Task: estimate the DFT (r2SCAN) result for Hf substituting for Y (site 3 of 3) in Y3Sc2InN6 [P3m1] (1 in 9).
Answer: lattice constant a 3.337 Å, length of lattice vector c 16.21 Å, average distance from the dopant site to its 6 nearest neighbors 2.248 Å and per-atom volume change ΔV/V0 -1.311 %

Task: estimate the DFT (LDA) result for monoclinic CaMgO4 [P2_1/c] (remark: doubtful).
Answer: electron effective mass m* 1.85 mₑ

Q: What does DFT (PBEsol) give for tetragonal Zn2Cd3S4Te [I-4m2]?
A: The orientationally averaged effective hole mass (harmonic average) is 0.484 mₑ and the E_mix (ref. Zn5S4Te and Cd5S4Te, both I-4m2) is 12.38 meV atom⁻¹.

Task: estimate the WC result for monoclinic Hf2Ti2AuZn [Cm].
Answer: mean density of states in a window of roughly ±0.4 eV centred on EF 0.716 states/eV per atom

Task: estimate the DFT (PBEsol) result for monoclinic GePbN2O [Cm].
Answer: ΔEf 0.01 eV per atom

Task: estimate the DFT (PBEsol) result for the (110) surface of half-Heusler ScAuSn [F-43m] (6.8 Å film).
Answer: WF 4.42 eV

Task: estimate the DFT (LDA) result for a (10-10) slab of hexagonal ZrN (zirconium nitride) [P6_3/mmc] (film 10.9 angstroms in thickness).
Answer: average nearest-neighbor distance ⟨dNN⟩ 2.213 Å, distance between the top and bottom atomic planes of the slab 9.531 Å and shortest interatomic distance 2.170 Å

Q: What does DFT (r2SCAN) give for TaW3Mo [Fmm2]?
A: The lattice constant a is 3.185 Å, the lattice constant b is 4.524 Å, the length of lattice vector c is 22.49 Å, the mass density is 16.98 g/cc, the average nearest-neighbor distance ⟨dNN⟩ is 2.734 Å and the shortest interatomic distance is 2.721 Å.

Q: What does DFT (PBE) give for a neutral Rh vacancy (V_Rh) in L12 TiRh3 (supercell of 32 atoms, under titanium-rich conditions) (remark: doubtful: it includes the strain energy of another functional's geometry)?
A: The formation energy is 1.69 eV.

Q: What does PET-MAD-S 1.6 (machine-learned potential) give for tetragonal ordered Ba0.5Sr0.5F2 [P4/nmm]?
A: The ΔEf is -4.24 eV per atom.

Task: estimate the DFT (PBE) result for the (010) surface of Ti5VC6 [C2/m] (4.5 Å film) (remark: doubtful: it includes the strain energy of another functional's geometry).
Answer: surface energy per unit area 3.71 J/m^2

Q: What does mBJ give for CsCl-type IrGa [Pm-3m]?
A: The calculated HOMO-LUMO gap is 0.000 eV.

Task: estimate the LAK result for the (11-20) surface of Pb3S2Se [P-3m1] (4.2 Å film) (remark: doubtful: it includes the strain energy of another functional's geometry).
Answer: surface energy per unit area 0.18 J/m^2

Q: What does MACE-MPA-0 (machine-learned potential) give for rhombohedral Co6NiPtSi8 [R3]?
A: The ΔEf is -0.55 eV per atom.

Q: What does MEAM (force field) give for a (110) slab of L10 iron palladium (film 5.7 angstroms in thickness)?
A: The surface energy per unit area is 2.07 J/m^2.

Q: What does r2SCAN+rVV10 give for tetragonal Pt5SbSi [P4/mmm]?
A: The mean density of states in a window of roughly ±0.4 eV centred on EF is 0.380 states/eV per atom.